Simulation summary

According to GGA-PBEsol, Li incorporated on the Mo sublattice (Li(Mo)) (12-fold site) in Mo3B2 [P4/mbm, No. 127] (1 out of 18) has a density of states within about 0.4 eV of the Fermi level of 0.473 states/eV per atom.
According to HSE06, a neutral Zn vacancy in Sc4AgCu2Zn [R-3m] (32-atom cell) has a density of states within about 0.4 eV of the Fermi level of 0.577 states/eV per atom.
At the HISS level, AuBe5-type UPt5 shows a density of states within about 0.4 eV of the Fermi level of 0.863 states/eV per atom, a spin polarisation near the Fermi level of 51.87 % and a largest spin moment on one atom of 2.218 μB.
According to r²SCAN, a neutral Te vacancy (V(Te)) in MgPd5Te [P4/mmm, No. 123] (simulation box of 28 atoms) has a density of states within about 0.4 eV of the Fermi level of 0.494 states/eV per atom.
According to r²SCAN, a neutral B vacancy (V(B)) (site 1 of 2) in MgScCo4B4 [P4/mmm, No. 123] (simulation box of 40 atoms) (remark: doubtful: the average over energy may be far from the value at the Fermi level itself, and can even change the other way) has a density of states within about 0.4 eV of the Fermi level of 0.421 states/eV per atom.
At the GGA-PBEsol level, Ga substituting for Si (site 4 of 4) in SnGe5Si2 [P3m1] (1 in 12) shows a density of states within about 0.4 eV of the Fermi level of 0.101 states/eV per atom.
At the r²SCAN level, Cu substituting for Ir in Mo6IrPt [Pm-3] (1 in 4) shows a density of states within about 0.4 eV of the Fermi level of 0.935 states/eV per atom.
According to GGA-PBEsol, Ti3Zr2C2N3 [C2/m, No. 12] has a density of states within about 0.4 eV of the Fermi level of 0.319 states/eV per atom.